In the lab, P (red) shows a Debye temperature of 800 K (298 K). In the lab, P (white, I-43m) shows a Poisson's ratio of 0.335. When A7 elemental phosphorus is calculated with PET-OMAD-S (machine-learned potential), the elastic stiffness constant C44 is 93.81 GPa, the Poisson's ratio from the Hill-averaged bulk and shear moduli is 0.105, the isotropic aggregate V_P is 7.071 km/s, the transverse elastic wave velocity in the polycrystal is 4.698 km/s and the Debye temperature from elastic constants is 621.2 K.
We ran DFT (PBEsol) on KHSe (R3m) and found that its elastic stiffness constant C44 is 9.65 GPa.
We ran DFT-LDA on Sr2AgAl (Fm-3m, cubic) and found that its elastic stiffness constant C44 is 27.85 GPa, its Poisson's ratio from the Hill-averaged bulk and shear moduli is 0.312, its isotropic aggregate V_P is 3.526 km/s, its transverse elastic wave velocity in the polycrystal is 1.842 km/s and its Debye temperature from elastic constants is 202.6 K.
When BaCu2Ni (R3m, rhombohedral) is calculated with PET-OMat-S (machine-learned potential), the elastic stiffness constant C44 is 10.02 GPa and the Poisson's ratio from the Hill-averaged bulk and shear moduli is 0.324.